gallium in I-43d by LDA -> DOS near EF (about ±0.2 eV) 0.432 states/eV per atom
manganese telluride in Cmcm by rVV10 -> DOS near EF (about ±0.4 eV) 0.699 states/eV per atom, largest atomic spin magnetic moment 3.571 μ_B [experiment: MnTe (NiAs type, P63/mmc): ordered moment = 5 μB (for Mn)]
gamma′-Fe4C, uniaxial [110] strain of +1.6% by GGA-PBE -> DOS near EF (about ±0.2 eV) 1.020 states/eV per atom, spin polarization P close to the Fermi level -69.69 %, largest atomic spin magnetic moment 2.799 μ_B, strain energy 0.783 meV/atom, uniaxial stress σ (positive in tension) 1.779 GPa
GaAlBAs3 in P3m1, +0.8% biaxial strain in the (0001) plane by LDA -> strain energy 1.381 meV/atom, average in-plane stress (tensile positive) 1.431 GPa
Mg1 O4 Si1 Zn1 in Imma by rigid-ion Morse (force field) -> G_Hill 73.52 GPa, Hill-averaged Young's modulus 193.7 GPa
Cr2 Si1 in P-3m1 by GGA-PBE (remark: doubtful) -> DOS near EF (about ±0.2 eV) 0.744 states/eV per atom, spin polarization P close to the Fermi level -36.93 %, largest atomic spin magnetic moment 1.568 μ_B
Mg2 Pd1 Zn1 in P4/mmm, uniaxial [110] strain of -3% by PET-OMat-S (machine-learned potential) -> strain energy 3.335 meV/atom, uniaxial stress σ (positive in tension) -1.966 GPa
C2 Li2 Pt1 in P-3m1, uniaxial [11-20] strain of -0.5% by GGA-PBE -> mean atomic volume 13.6 Å3/atom
Ba2 O9 Sr1 Ti3 in Cmmm by GGA-PBEsol (remark: doubtful) -> mh* (harmonic average over directions) 1.106 m_0
HfAs in Fm-3m by r²SCAN -> DOS near EF (about ±0.2 eV) 0.440 states/eV per atom, mean magnitude of the group velocity on the Fermi surface 8.548 10⁵ m/s
Al1 In1 Mg1 O4 in R3m by PBE+rVV10L -> mh* (harmonic average over directions) 2.646 m_0
Cd1 Se2 Sn1 in P4mm by rVV10 -> DOS near EF (about ±0.2 eV) 0.195 states/eV per atom, mean magnitude of the group velocity on the Fermi surface 4.587 10⁵ m/s
tantalum nitride in P-62m, (0001) plane strained biaxially by +3% by GGA-PBEsol -> strain along the (0001) plane normal -1.248 %
Cd3 Mg1 Te4 in Pm by GGA-PBEsol -> mean atomic volume 34.0 Å3/atom
Hg3S2Se in Cm by SCAN (remark: doubtful: it includes the strain energy of another functional's geometry) -> ΔEf -0.17 eV per atom
Cr2 F3 O3 V1 in Pmn2_1 by PBE+U -> ΔEf -2.67 eV per atom
O8 Ti3 W1 in Cm, (001) plane strained biaxially by -2.4% by MACE-MPA-0 (machine-learned potential) -> strain energy 8.791 meV/atom, average in-plane stress (tensile positive) -4.761 GPa
SnGeTe2 in Cm, -1.5% biaxial strain in the (100) plane, other dimensions held by LDA (remark: doubtful) -> minimum first-shell distance around Te 2.832 Å
Ge1 Si2 in I-4m2, uniaxial [001] strain of +1% by Tersoff (force field) (remark: without LO-TO splitting) -> top zone-centre optical mode 511 1/cm
Ag1 Al1 in R-3m, uniaxial [0001] strain of +2.4% by SevenNet-0 (machine-learned potential) -> strain energy 2.784 meV/atom, uniaxial stress σ (positive in tension) 2.091 GPa
Ni1 Rh5 in P-6m2 by PET-OMat-S (machine-learned potential) -> C44 54.15 GPa, isotropic Poisson ratio (VRH) 0.336, polycrystalline longitudinal elastic wave velocity vl 5.407 km/s, transverse sound velocity vt of the polycrystalline aggregate 2.685 km/s, Debye temperature ΘD from the average sound velocity 375.3 K
niobium diphosphide in I4/mmm by vdW-DF -> calculated VBM–CBM gap 0.00 eV
Fe1 N1 O2 Sr1 in P4/mmm, (001) biaxial strain, ε∥ = +2%, ε⊥ = 0 by GGA-PBE -> mean nearest-neighbour (NN) spacing 2.077 Å, minimum first-shell distance around N 1.796 Å, maximum first-shell N–neighbour separation r_max 1.796 Å
LiAlCl4, sheet by GGA-PBE -> lowest ω_opt(Γ) (< 0 if imaginary) 104.0 1/cm